Computed values

- YNb3C3 (space group P-6m2), +1.5% biaxial strain in the (0001) plane: WC N(E) within ~0.2 eV of E_F 1.014 states/eV per atom
- PdPt3GeSi3 (space group Pm, monoclinic), -3% biaxial strain in the (010) plane: DFT-PBE N(E) within ~0.2 eV of E_F 0.242 states/eV per atom, energy relative to the unstrained structure 18.15 meV atom⁻¹, average in-plane stress (tensile positive) -6.198 GPa
- BVO4 (space group Cmmm, orthorhombic), at 15 GPa: DFT-PBE N(E) within ~0.2 eV of E_F 0.131 states/eV per atom
- CuCo3WTa (space group R3m, rhombohedral): DFT-PBEsol N(E) within ~0.2 eV of E_F 1.294 states/eV per atom